DFT results

DFT (r2SCAN) run on Sr2In2O5 (C2/m) finished: mean Sr Bader volume = 16.4 Å3, mean In Bader volume = 12.6 Å3, mean O Bader volume = 15.0 Å3
DFT (r2SCAN) run on PtLi2Na2O4 (C2/m, #12) finished: electron effective mass along the b axis = 0.70 m₀, electron effective mass m_e* along the c direction = 0.93 m₀, effective electron mass along a* = 9.0 m₀
DFT (r2SCAN) run on Ni2ScCaGe2 (P-3m1, #164) finished: interband part of Im ε(ω) at a photon energy of 0.5 eV = 34, interband part of Im ε(ω) at a photon energy of 0.75 eV = 23, interband part of Im ε(ω) at a photon energy of 1 eV = 9.9, interband part of Im ε(ω) at a photon energy of 1.25 eV = 7.0, interband part of Im ε(ω) at a photon energy of 1.5 eV = 14, interband part of Im ε(ω) at a photon energy of 2 eV = 17
GW (G0W0 from r2SCAN) run on MgSiAsP (Cc) finished: theoretical lowest direct bandgap = 2.22 eV, quasiparticle weight at the valence band maximum = 0.77, quasi-particle pole strength at the conduction band bottom = 0.79, theoretical E_g^SOC = 2.20 eV, theoretical SOC-corrected minimum direct gap = 2.20 eV